Simulation summary

## tetragonal Re3MnGa2Al2Si4 (P4mm), (1 0 0) surface plane, nonmagnetic calculation
r2SCAN results
remark: may be polar
surface energy per unit area: 2.18 J/m^2

## Zr3Pt2CuInSn2 (Imm2), (112) surface
r2SCAN results
remark: may be polar
surface energy per unit area: 1.91 J/m^2

## tetragonal La5ON4 (I4/m), (1 1 0) surface plane
PBEsol results
surface energy per unit area: 0.89 J/m^2

## tetragonal Ir6BeZnGa4 (P4mm), (1 0 3) surface plane
PBEsol results
surface energy per unit area: 2.15 J/m^2

## CuAl3 (P4/mmm), (101) surface
r2SCAN results
surface energy per unit area: 1.10 J/m^2

## tetragonal Ti3W3Re3Pd (P4/mmm), (1 0 3) surface plane
r2SCAN results
surface energy per unit area: 3.05 J/m^2

## rhombohedral BaSiF6 (R-3m), (11-20) surface plane
r2SCAN results
surface energy per unit area: 0.34 J/m^2

## tetragonal PbSn2O6 (P42/mnm), (1 1 1) surface plane
r2SCAN results
remark: may be polar
surface energy per unit area: 1.42 J/m^2

## NiGeO3 (R-3), (10-17) surface
r2SCAN+U results
surface energy per unit area: 1.27 J/m^2

## cubic Mo3Sb (Pm-3n), (2 1 1) surface plane
PBEsol results
surface energy per unit area: 2.08 J/m^2

## Al4GeSe3 (P-3m1), (0001) surface
r2SCAN results
surface energy per unit area: 0.03 J/m^2

## tetragonal LiCa2ZnN (P4/mmm), (2 1 1) surface plane
r2SCAN results
surface energy per unit area: 0.53 J/m^2

## tetragonal Mg2PdO4 (P4122), (1 1 0) surface plane, terminated at a different atomic plane
r2SCAN+rVV10 results
remark: may be polar
surface energy per unit area: 2.01 J/m^2

## orthorhombic Cs2SnS3 (Cmcm), (1 1 1) surface plane
r2SCAN results
surface energy per unit area: 0.15 J/m^2

## tetragonal Sc5Zr2Ta3Os10 (I4/mmm), (1 1 6) surface plane
r2SCAN results
surface energy per unit area: 3.01 J/m^2

## trigonal Na2Sc4S5 (P-3m1), (0001) surface plane
r2SCAN+rVV10 results
surface energy per unit area: 0.39 J/m^2

## orthorhombic K2HfO3 (Pnma), (0 1 1) surface plane
r2SCAN results
surface energy per unit area: 0.43 J/m^2

## WC-type OsB, (10-11) surface plane
r2SCAN results
surface energy per unit area: 3.43 J/m^2

## rhombohedral MgHfO3 (R3c), (11-26) surface plane
r2SCAN results
surface energy per unit area: 1.89 J/m^2

## TiTa2N3 (P63/mmc), (10-12) surface
r2SCAN results
surface energy per unit area: 2.39 J/m^2

## TaNb2Re3 (P-3m1), (11-20) surface
r2SCAN results
surface energy per unit area: 3.25 J/m^2

## hexagonal HfNi6Si4 (P-6m2), (10-11) surface plane, nonmagnetic calculation
r2SCAN results
surface energy per unit area: 2.07 J/m^2

## monoclinic Re8OsSiAs20 (C2/m), (1 1 0) surface plane
r2SCAN+rVV10 results
surface energy per unit area: 1.18 J/m^2

## orthorhombic RbAg2NbS4 (I222), (0 0 1) surface plane
r2SCAN results
surface energy per unit area: 0.16 J/m^2

## triclinic CdAl3PbAs5 (P1), (1 0 1) surface plane
r2SCAN results
surface energy per unit area: 0.68 J/m^2

## tetragonal Zr2WRu5B2 (P4/mbm), (2 1 1) surface plane
r2SCAN results
surface energy per unit area: 2.95 J/m^2

## trigonal Ta6CN2 (P-31m), (21-31) surface plane
PBEsol results
surface energy per unit area: 3.18 J/m^2

## tetragonal MgAl2SnN4 (P-421c), (1 1 1) surface plane
r2SCAN results
remark: may be polar
surface energy per unit area: 2.51 J/m^2

## SrO (Pm-3m), (310) surface
r2SCAN results
remark: perhaps lowered by a distortion
surface energy per unit area: 0.69 J/m^2

## CaCd2ZnO4 (R-3m), (01-18) surface
r2SCAN results
surface energy per unit area: 0.65 J/m^2

## monoclinic GdCuCd7Zn7Te8Se8 (Cm), (1 0 1) surface plane
r2SCAN+rVV10 results
remark: may be polar
surface energy per unit area: 0.46 J/m^2

## TlMg12Zn3Se16 (I-43m), (110) surface
r2SCAN results
remark: may be polar
surface energy per unit area: 0.46 J/m^2